First-principles data

## Cs₂KPdF₆ in I4/mmm, No. 139
DFT-r2SCAN results
density: 4.56 g/cm³
energy above competing phases: -12 meV/atom
cohesive energy: 3.66 eV/atom

## SnGe₂As₃ in C2/m, No. 12
optB86b-vdW results
density: 5.35 g/cm³

## RhNbO₄ in Cmmm, No. 65
DFT-r2SCAN results
density: 6.45 g/cm³
cohesive energy: 5.90 eV/atom
states at Fermi level: 0.133 per eV per atom

## NaScSi2O6 in C2/c
DFT-r2SCAN results
density: 3.21 g/cm³
energy above competing phases: -41 meV/atom
cohesive energy: 6.31 eV/atom

## LiMn₃Pt₂Sn₃ in Imm2, No. 44
DFT-r2SCAN results
density: 8.57 g/cm³
cohesive energy: 3.94 eV/atom
states at Fermi level: 0.47 per eV per atom

## CaCoSi₃ in I4mm, No. 107
DFT-r2SCAN results
density: 3.88 g/cm³
energy above competing phases: 66 meV/atom
cohesive energy: 4.58 eV/atom
states at Fermi level: 0.39 per eV per atom

## CaFe2O4 in P21/m
r2SCAN+U+rVV10 results
density: 4.23 g/cm³
observed: CaFe2O4 (Pnma): density 4.68 g/cm³

## Li2NiIn in F-43m
DFT-r2SCAN results
density: 5.32 g/cm³
energy above competing phases: 65 meV/atom
cohesive energy: 2.75 eV/atom
states at Fermi level: 0.45 per eV per atom